Ba<sub>3</sub>Al<sub>5</sub> in P6<sub>3</sub>/mmc, No. 194, (10-10) face, terminated by 2 Ba, with 2 Al beneath and, on the other side, terminated by 2 Al, with Al beneath | DFT (r2SCAN) | mean surface energy: 0.69 J/m² | mean tensile surface stress averaged over directions: 0.3 N/m
Zr6FeTe2 in P-62m, (21-30) surface, ending in Zr over Zr, Zr, Te and Fe and, on the other side, ending in Zr over Te, 2 Zr and Fe | DFT (r2SCAN) | mean surface energy: 1.29 J/m² | mean tensile surface stress averaged over directions: 0.5 N/m
Sr<sub>2</sub>MgAu<sub>4</sub>Al<sub>3</sub> in P-4m2, No. 115, (001) face, Al-terminated, with 2 Au beneath and, on the other side, Sr-terminated, with Au beneath | DFT (r2SCAN) | mean surface energy: 1.02 J/m² | mean tensile surface stress averaged over directions: 0.5 N/m
CoRh<sub>4</sub>Ga<sub>3</sub> in Pmmm, No. 47, (011) face, RhGa-terminated, with RhGa and RhGa beneath and, on the other side, CoRh-terminated, with RhGa beneath | DFT (r2SCAN) | mean surface energy: 2.11 J/m² | mean tensile surface stress averaged over directions: 1.6 N/m
Ba3Zn6Si4TeO20 in C2/m, (110) surface, ending in O over Zn (out of ZnO) and O and, on the other side, ending in O (out of ZnO) over Te, O, ZnO and O | DFT (r2SCAN) | mean surface energy: 1.38 J/m² | mean tensile surface stress averaged over directions: 0.7 N/m
FeNiP6 in C2/m, (001) surface, ending in half a plane of P over 2 P | DFT (r2SCAN) | mean surface energy: 1.59 J/m² | mean tensile surface stress averaged over directions: 0.4 N/m
cubic Laves phase ScCo<sub>2</sub>, (110) face, terminated by a half-occupied layer of Co, with ScCo beneath | DFT (r2SCAN) | mean surface energy: 2.17 J/m² | mean tensile surface stress averaged over directions: 0.9 N/m
SrCo<sub>2</sub>Sn<sub>8</sub> in Cccm, No. 66, (010) face, terminated by 2 Sn, with 2 Sn and Sn beneath and, on the other side, terminated by 2 Sn, with Sn beneath | DFT (r2SCAN) | mean surface energy: 0.61 J/m² | mean tensile surface stress averaged over directions: 0.7 N/m
Sr<sub>2</sub>Au<sub>2</sub>Bi in Cmmm, No. 65, (010) face, Bi-terminated, with Sr beneath and, on the other side, Sr-terminated, with Au beneath | r2SCAN+rVV10 | mean surface energy: 0.90 J/m² | mean tensile surface stress averaged over directions: 0.4 N/m
Ba3Lu2O7 in I4/mmm, (101) surface, ending in Ba over O and, on the other side, ending in O over Ba | DFT (r2SCAN) | mean surface energy: 0.86 J/m² | mean tensile surface stress averaged over directions: 0.0 N/m
B2 TiCo, (111) face, Ti-terminated, with Co beneath and, on the other side, Co-terminated, with Ti beneath | DFT (r2SCAN) | mean surface energy: 2.71 J/m² | mean tensile surface stress averaged over directions: 2.1 N/m
Cu2ZnO4 in Fd-3m, (311) surface, ending in 3 O over O and, on the other side, ending in Cu over 3 O | DFT (r2SCAN) | mean surface energy: 1.39 J/m² | mean tensile surface stress averaged over directions: 2.1 N/m
Sr<sub>5</sub>Ge<sub>3</sub> in I4/mcm, No. 140, (101) face, Sr-terminated, with Sr and Ge beneath and, on the other side, Sr-terminated, with Ge, Sr, Ge, Sr and Ge beneath | DFT (r2SCAN) | mean surface energy: 0.71 J/m² | mean tensile surface stress averaged over directions: 0.5 N/m
Pt<sub>3</sub>In<sub>7</sub> in Im-3m, No. 229, (110) face, In-terminated, with Pt beneath and, on the other side, Pt-terminated, with In beneath | DFT (r2SCAN) | mean surface energy: 0.98 J/m² | mean tensile surface stress averaged over directions: 0.5 N/m
Ca<sub>3</sub>Zn<sub>2</sub>Sn<sub>4</sub> in C2/m, No. 12, (001) face, Ca-terminated, with ZnSn beneath and, on the other side, Sn-terminated, with Ca beneath | DFT (r2SCAN) | mean surface energy: 0.66 J/m² | mean tensile surface stress averaged over directions: 1.1 N/m
Nb<sub>2</sub>Te<sub>3</sub> in C2/m, No. 12, (40-1) face, Te-terminated, with Nb, Te and Nb beneath and, on the other side, Te-terminated, with Nb, Te and Te beneath | r2SCAN+rVV10 | mean surface energy: 0.59 J/m² | mean tensile surface stress averaged over directions: 0.9 N/m
TmNiBi in F-43m, No. 216, (100) face, Ni-terminated, with TmBi beneath and, on the other side, TmBi-terminated, with Ni beneath | DFT (r2SCAN) | mean surface energy: 1.29 J/m² | mean tensile surface stress averaged over directions: 0.1 N/m
BaAu<sub>2</sub>Sn<sub>2</sub> in P4/nmm, No. 129, (001) face, terminated by a half-occupied layer of Ba, with Sn beneath and, on the other side, terminated by a half-occupied layer of Ba, with Au beneath | DFT (r2SCAN) | mean surface energy: 0.89 J/m² | mean tensile surface stress averaged over directions: -0.3 N/m
SrCu<sub>2</sub>S<sub>2</sub> in Pnma, No. 62, (100) face, S-terminated, with 2 Sr beneath and, on the other side, Cu-terminated, with Cu and S beneath | DFT (r2SCAN) | mean surface energy: 0.77 J/m² | filled surface states above valence top: 0.66 eV | mean tensile surface stress averaged over directions: -0.1 N/m
TiTa<sub>3</sub>N<sub>4</sub> in Pm-3m, No. 221, (211) face, terminated by N (out of Ta<sub>2</sub>N<sub>2</sub>), with TiTaN<sub>2</sub> beneath and, on the other side, terminated by Ta<sub>2</sub>N (out of Ta<sub>2</sub>N<sub>2</sub>), with TiTaN<sub>2</sub> beneath | DFT (r2SCAN) | mean surface energy: 1.87 J/m² | mean tensile surface stress averaged over directions: 1.4 N/m
Cr3AlB4 in Pmmm, (010) surface, ending in Cr2B2 over CrAlB2 and, on the other side, ending in CrAlB2 over Cr2B2 | DFT (r2SCAN) | mean surface energy: 3.16 J/m² | mean tensile surface stress averaged over directions: 3.0 N/m
Lu3SnC in Pm-3m, (100) surface, ending in LuSn over Lu2C and, on the other side, ending in Lu2C over LuSn | DFT (r2SCAN) | mean surface energy: 1.17 J/m² | mean tensile surface stress averaged over directions: 1.8 N/m
YNi<sub>4</sub>In in F-43m, No. 216, (100) face, Y-terminated, with 2 Ni beneath and, on the other side, terminated by 2 Ni, with In beneath | DFT (r2SCAN) | mean surface energy: 1.86 J/m² | mean tensile surface stress averaged over directions: 2.7 N/m
full-Heusler Ni<sub>2</sub>TiSn, (100) face, TiSn-terminated, with 2 Ni beneath and, on the other side, terminated by 2 Ni, with TiSn beneath | DFT (r2SCAN) | mean surface energy: 2.03 J/m² | mean tensile surface stress averaged over directions: 2.4 N/m
Ba<sub>4</sub>Ti<sub>11</sub>O<sub>26</sub> in P1, No. 1, (01-2) face, Ti<sub>7</sub>O<sub>14</sub>-terminated, with Ti<sub>2</sub>O<sub>4</sub> beneath and, on the other side, Ba<sub>4</sub>Ti<sub>2</sub>O<sub>8</sub>-terminated, with Ti<sub>2</sub>O<sub>4</sub> beneath | DFT (r2SCAN) | mean surface energy: 0.93 J/m² | mean tensile surface stress averaged over directions: 0.8 N/m
SrAg2InGe in Imm2, (011) surface, ending in Ag over Ag and Ge and, on the other side, ending in Sr over In | DFT (r2SCAN) | mean surface energy: 0.86 J/m² | mean tensile surface stress averaged over directions: -0.3 N/m
Zn<sub>2</sub>SnSiAs<sub>4</sub> in I-4, No. 82, (001) face, terminated by a half-occupied layer of ZnSn, with 2 As beneath | DFT (r2SCAN) | mean surface energy: 0.87 J/m² | empty surface states below conduction bottom: 0.20 eV | mean tensile surface stress averaged over directions: 1.5 N/m
CdIn<sub>2</sub>SiAs<sub>4</sub> in I-42m, No. 121, (110) face, CdSiAs<sub>2</sub>-terminated, with As beneath and, on the other side, As-terminated, with 2 In beneath | r2SCAN+rVV10 | mean surface energy: 0.74 J/m² | mean tensile surface stress averaged over directions: 0.7 N/m
C15 LaMg<sub>2</sub> in Fd-3m, No. 227, (111) face, terminated by a half-occupied layer of La, with Mg beneath and, on the other side, terminated by a half-occupied layer of La, with 3 Mg beneath | DFT (r2SCAN) | mean surface energy: 0.96 J/m² | mean tensile surface stress averaged over directions: 0.4 N/m
antiperovskite Mn3AgN, (111) facet, top layer Mn3Ag, then N and, on the other side, top layer N, then Mn3Ag | DFT (r2SCAN) | mean surface energy: 1.80 J/m² | mean tensile surface stress averaged over directions: -0.2 N/m
Ag4SnP10 in R3m, (10-14) surface, ending in 3 P over Sn and, on the other side, ending in 3 P over Ag | DFT (r2SCAN) | mean surface energy: 0.62 J/m² | mean tensile surface stress averaged over directions: -0.4 N/m
Mn<sub>2</sub>Ni<sub>4</sub>GaAl in P4/mmm, No. 123, (100) face, MnNi<sub>2</sub>Ga-terminated, with MnNi<sub>2</sub>Al beneath and, on the other side, MnNi<sub>2</sub>Al-terminated, with MnNi<sub>2</sub>Ga beneath | DFT (r2SCAN) | mean surface energy: 1.97 J/m² | mean tensile surface stress averaged over directions: 2.9 N/m